Calculated properties

When orthorhombic TaCoB₂ (Pnma) is calculated with r²SCAN, the bulk modulus is 314 GPa.
When the (123̄2) rhombohedral Ca₃UO₆ surface (R3̄) is calculated with r²SCAN+rVV10, the surface energy is 1.29 J/m².
When Ga2SiTe (I-42d) is calculated with HSEsol, the net moment is 0.00 μB per atom.
We ran r²SCAN+rVV10 on tetragonal BaAl₂Te₄ (P4/nbm) and found that its bulk modulus is 26 GPa.
We ran Boltzmann equation in the hybrid HSE06 on tetragonal CuIn₂AsTe₂ (I4̄m2) and found that its share of the lattice thermal conductivity that is tunnelling between modes at 300 K by the Boltzmann equation in HSE06 is 0.83 %, its ratio of the best direction's lattice thermal conductivity to the worst's at 300 K by the Boltzmann equation in HSE06 is 1.53, its lattice thermal conductivity in HSE06 at 300 K in the worst direction is 5.93 W/(m K), its mean width of the phonons, as a share of their frequency, at 300 K by the Boltzmann equation in HSE06 is 1.36 % and its mean lattice thermal conductivity at 300 K by the Boltzmann equation in HSE06 is 8.04 W/(m K).
When Bi3Mo2SbO12 (P1) is calculated with phonons at Γ and the response to a field (r²SCAN), the static permittivity, as AMSET was given it is 36.4 and the polar phonon's effective energy is 44 meV.
When trigonal La₃BiTe₂ (P3̄m1) is calculated with r²SCAN, from the optical spectrum, the plasma energy of the free electrons is 3.64 eV.
When the (111) orthorhombic Sr₅Ta₂O₁₀ surface (Cmc2₁) is calculated with r²SCAN (remark: perhaps lowered by a distortion), the surface energy is 0.90 J/m².
We ran strained cells' levels (r²SCAN, without spin-orbit coupling) on rhombohedral Bi₃InS₆ (R3m) and found that its holes' deformation potential is 4.0 eV.
When NiTeO4 (P21/c) (temperature: 750) is calculated with Boltzmann equation in r²SCAN, the mean width of the phonons, as a share of their frequency, at 750 K by the Boltzmann equation in r2SCAN is 2.83 % and the share of the lattice thermal conductivity that is tunnelling between modes at 750 K by the Boltzmann equation in r2SCAN is 6.56 %.
We ran strained cells' levels (r²SCAN, without spin-orbit coupling) on monoclinic SrP₂ (P2₁/c) and found that its electrons' deformation potential is 3.2 eV.
When monoclinic LiNi₂H₃P₄O₁₄ (Cc) is calculated with r²SCAN+U, the bulk modulus is 65 GPa.
We ran r²SCAN+rVV10 on tetragonal MgTiIn₂ (P4/mmm) and found that its energy of formation is -0.22 eV per atom.
We ran HSE on rhombohedral CrF₃ (R3̄c) and found that its theoretical band gap is 5.31 eV.
When tetragonal Sc₈GaS₄ (I4/m) is calculated with r²SCAN, the energy of formation is -1.33 eV per atom.
We ran r²SCAN on monoclinic RuGe₂ (C2/m) and found that its shear modulus is 103 GPa and its Young's modulus is 253 GPa.